First-principles data

formula & symmetry & method & interband part of Im ε(ω) at a photon energy of 0.5 eV & interband part of Im ε(ω) at a photon energy of 0.75 eV & interband part of Im ε(ω) at a photon energy of 1 eV & interband part of Im ε(ω) at a photon energy of 1.25 eV & interband part of Im ε(ω) at a photon energy of 1.5 eV & interband part of Im ε(ω) at a photon energy of 2 eV \\
\hline
orthorhombic Y2CoGe4 & Amm2, No. 38 & DFT (r2SCAN) & 32 & 31 & 26 & 20 & 14 & 19 \\